Crystal & Symmetry & Method & Result \\
\hline
tetragonal BiAuMg$_{2}$ & No. 123 & r²SCAN & bulk modulus B$_{0}$ 60 GPa \\
monoclinic Al$_{7}$Pd$_{4}$Sr$_{3}$ & No. 12 & r²SCAN & 4d orbital population per Pd atom (occupied states) 9.4; normalized first moment of the occupied Pd 4d projected density of states about E$_{F}$ -3.57 eV; 3p orbital population per Al atom (occupied states) 2.4; normalized first moment of the occupied Al 3p projected density of states about E$_{F}$ -2.84 eV \\